{"formula": "MgHfN2", "sg": "R-3m", "xc": "PBEsol, fully quasi-harmonic", "direction-averaged CLTE (PBEsol, full QHA, T = 300 K) [ppm/K]": 9.4}
{"formula": "TlPb2Te2Cl", "sg": "I4/mmm", "xc": "r2SCAN", "heat of formation [eV per atom]": -0.70}
{"formula": "NO4P", "sg": "No. 14", "case": "start: HSE06", "xc": "GW (G₀W₀@HSE06)", "theoretical band gap Eg [eV]": 5.92}
{"formula": "Hf2RbS3Sb", "sg": "No. 6", "xc": "PBE", "heat of formation [eV per atom]": -1.26}
{"formula": "AgCl3Sn", "sg": "No. 161", "xc": "r²SCAN+rVV10", "low-frequency dielectric constant": 14.8}
{"formula": "BCs3N2", "sg": "No. 15", "xc": "an independent-particle absorption spectrum (r²SCAN+rVV10, shifted to HSE06's gap)", "remark": "by direct transitions alone, 0.54 eV above the indirect gap", "optical absorption edge taken at α = 1 μm⁻¹ [eV]": 3.22}
{"formula": "AgCdF3", "sg": "No. 161", "xc": "r2SCAN", "heat of formation [eV per atom]": -1.92}
{"formula": "Cl4ILi", "sg": "No. 2", "xc": "r²SCAN+rVV10", "frequency of the lowest-lying optic mode at the zone centre [1/cm]": 79, "highest phonon frequency at Γ with the non-analytical term correction [1/cm]": 386, "summed width of the hyperbolic frequency windows [1/cm]": 249, "ω_min of the polar optical modes [1/cm]": 92}
{"formula": "BaF4Tl2", "sg": "No. 139", "xc": "r2SCAN", "heat of formation [eV per atom]": -2.86}
{"formula": "Ga2GeO6Zn", "sg": "No. 146", "xc": "r2SCAN", "r2SCAN electronic dielectric constant": 4.10}
{"formula": "Ba2Br6Ca", "sg": "No. 189", "xc": "r2SCAN", "ρ_calc [g/cm^3]": 4.66, "energy relative to competing phases [meV/atom]": 32, "cohesive energy [eV per atom]": 4.01}
{"formula": "Cs2PdS2", "sg": "No. 71", "xc": "r²SCAN+rVV10", "ρ_calc [g/cm^3]": 5.08, "energy relative to competing phases [meV/atom]": -42, "cohesive energy [eV per atom]": 3.52}
{"formula": "Cs2Nb3O12Tc", "sg": "No. 160", "xc": "at 0 K, r²SCAN", "largest clamped electro-optic coefficient [pm/V]": 41.04, "clamped n³r along the optimal direction [pm/V]": 458.3, "maximum clamped EO figure of merit n³r/εr (εr in the field direction) [pm/V]": 10.19}
{"formula": "Mg2ScTaO6", "sg": "R32", "xc": "HSE06", "theoretical band gap Eg [eV]": 5.26}
{"formula": "TiSnO3", "sg": "R-3", "xc": "a calculation of effective masses (r²SCAN on HSE06's structure, without spin-orbit coupling)", "mh* along the lightest direction [m₀]": 0.47, "largest principal effective mass of holes [m₀]": 0.68, "splitting between the top two valence bands at the VBM [eV]": 2.08, "closest approach in energy of the next band to the lowest conduction band in the vicinity of the CBM [eV]": 0.06, "minimum splitting between the top two valence bands near the VBM [eV]": 1.95}
{"formula": "RuOsSi2", "sg": "Fm-3m", "xc": "r2SCAN", "net magnetic moment μ [μB per atom]": 0.00}